Simulation summary

| Compound | Case | Method | Remark | Result |
|---|---|---|---|---|
| otherwise H-saturated Si(001)(2×1) containing rebonded SB steps | reaction Ge2H6(g) → GeH3* + GeH3* (dissociative adsorption) at the two atoms of the upper terrace's last dimer (bare Si and bare Si), 4.73 nm² slab cell | transition-state theory on HSE06-D3(BJ)//r2SCAN+rVV10 | r2SCAN+rVV10 missed its lab check on barriers | log10 k_ads→TS (k in s⁻¹) at 800 °C 10.0; log10 k_ads→TS (k in s⁻¹) at 1000 °C 10.4 |
| α-cristobalite SiO2(101) with 4.9 single silanols per nm² | reaction O-H* + TiF4 → O-TiF3* + HF (first ligand exchange), 1.63 nm² cell | transition-state theory on rev-vdW-DF2//r2SCAN+rVV10 | r2SCAN+rVV10 missed its lab check on barriers; the products lie above the transition state | log10 surface reaction rate constant (s⁻¹, from the adsorbed state, 300 °C) 6.4; log10 surface reaction rate constant (s⁻¹, from the adsorbed state, 400 °C) 7.2 |
| Si0.5Ge0.5(100)-(2×1) slab with every dimer atom bonded to a single Cl | etch step (*Si)SiCl3 + *Ge-Cl → *Si-*Ge + SiCl4(g) (SiCl4 leaving, with a neighbour's Cl; once the site has reacted with 2 Cl2), lateral cell area of 1.22 nm² | transition-state theory on rev-vdW-DF2//r2SCAN+rVV10 | r2SCAN+rVV10 missed its lab check on barriers; includes the strain of a crowded layer; one random arrangement of the alloy | log10 of the rate constant for crossing the barrier (in s⁻¹) at 25 °C 6.1; log10 of the rate constant for crossing the barrier (in s⁻¹) at 250 °C 9.1; log10 of the rate constant for crossing the barrier (in s⁻¹) at 600 °C 10.6 |
| otherwise clean Si(001)-(2×1) with one Sb substituent in the nearest equivalent top site unbonded to the site | reaction Cl* + H* → HCl(g) (recombinative desorption) at the two atoms of one dimer (Si-Cl and Si-H), 2.36 nm² slab cell | transition-state theory on HSE06-D3(BJ)//r2SCAN+rVV10 | r2SCAN+rVV10 missed its lab check on barriers; the products lie above the transition state; the saddle may be that of another motion | log10 of the rate constant in s⁻¹ at 400 °C -4.8; log10 of the rate constant in s⁻¹ at 600 °C -0.3; log10 of the rate constant in s⁻¹ at 800 °C 2.5; log10 of the rate constant in s⁻¹ at 1000 °C 4.4 |